Q: What does HSE06 give for an Ag interstitial in melt-quenched amorphous Al₂₅Si₁₂.₅O₆₂.₅ (mean over sites) (remark: this method missed its lab check; a learned potential made the glass; HSE06 spreads holes too much in silica; only 3 of 6 sites gave a value)?
A: The unrelaxed charge transition level from E_VBM, +2 → +1 in the +2 geometry is 1.52 eV and the E_CBM − ε_vert(+2→+1) is 4.15 eV.

Q: What does HSE06 give for a N interstitial in melt-quenched amorphous Y₄₀O₆₀ (mean over sites) (remark: this method missed its lab check; a learned potential made the glass)?
A: The unrelaxed charge transition level from E_VBM, +1 → 0 in the +1 geometry is 3.66 eV, the E_CBM − ε_vert(+1→0) is 1.49 eV, the unrelaxed charge transition level from E_VBM, 0 → +1 in the 0 geometry is 0.45 eV, the E_CBM − ε_vert(0→+1) is 4.71 eV, the unrelaxed charge transition level from E_VBM, 0 → -1 in the 0 geometry is 3.90 eV and the E_CBM − ε_vert(0→-1) is 1.25 eV.

Q: What does HSE06 give for a Sn dopant on a Si site in melt-quenched amorphous Si₃₃.₃₃O₆₆.₆₇ (mean over sites) (remark: this method missed its lab check; a learned potential made the glass; HSE06 spreads holes too much in silica)?
A: The unrelaxed charge transition level from E_VBM, +1 → 0 in the +1 geometry is 1.77 eV, the E_CBM − ε_vert(+1→0) is 5.72 eV, the unrelaxed charge transition level from E_VBM, 0 → -1 in the 0 geometry is 7.37 eV, the E_CBM − ε_vert(0→-1) is 0.12 eV, the unrelaxed charge transition level from E_VBM, -1 → 0 in the -1 geometry is 3.62 eV and the E_CBM − ε_vert(-1→0) is 3.87 eV.

Q: What does HSE06 give for an As dopant on a Sn site in melt-quenched amorphous Sn₃₃.₃₃O₆₆.₆₇ (mean over sites) (remark: this method missed its lab check; a learned potential made the glass)?
A: The unrelaxed charge transition level from E_VBM, 0 → +1 in the 0 geometry is 0.92 eV, the E_CBM − ε_vert(0→+1) is 1.41 eV, the unrelaxed charge transition level from E_VBM, -1 → 0 in the -1 geometry is 0.81 eV and the E_CBM − ε_vert(-1→0) is 1.50 eV.

Task: estimate the HSE06 result for La on Si's site in amorphous Si2N2O (mean over sites) (remark: this method missed its lab check in oxides; a learned potential made the glass; only 2 of 6 sites gave a value).
Answer: unrelaxed charge transition level from E_VBM, -1 → 0 in the -1 geometry 0.21 eV and E_CBM − ε_vert(-1→0) 4.67 eV

Task: estimate the HSE06 result for a C dopant on a N site in melt-quenched amorphous Al₅₀N₅₀ (mean over sites) (remark: this method missed its lab check in oxides; a learned potential made the glass; often inside a band).
Answer: unrelaxed charge transition level from E_VBM, +1 → +2 in the +1 geometry -0.27 eV and E_CBM − ε_vert(+1→+2) 3.79 eV

Q: What does HSE06 give for W on Si's site in amorphous Si4O5N2 (mean over sites) (remark: this method missed its lab check in oxides; a learned potential made the glass; HSE06 spreads holes too much in silica)?
A: The unrelaxed charge transition level from E_VBM, 0 → -1 in the 0 geometry is 5.22 eV, the E_CBM − ε_vert(0→-1) is 0.24 eV, the unrelaxed charge transition level from E_VBM, -1 → 0 in the -1 geometry is 2.31 eV and the E_CBM − ε_vert(-1→0) is 3.14 eV.

Q: What does HSE06 give for a P dopant on an O site in melt-quenched amorphous Ta₂₈.₅₇O₇₁.₄₃ (mean over sites) (remark: this method missed its lab check; a learned potential made the glass)?
A: The unrelaxed charge transition level from E_VBM, 0 → +1 in the 0 geometry is 1.72 eV, the E_CBM − ε_vert(0→+1) is 3.16 eV, the unrelaxed charge transition level from E_VBM, 0 → -1 in the 0 geometry is 4.25 eV, the E_CBM − ε_vert(0→-1) is 0.64 eV, the unrelaxed charge transition level from E_VBM, -1 → 0 in the -1 geometry is 2.17 eV and the E_CBM − ε_vert(-1→0) is 2.72 eV.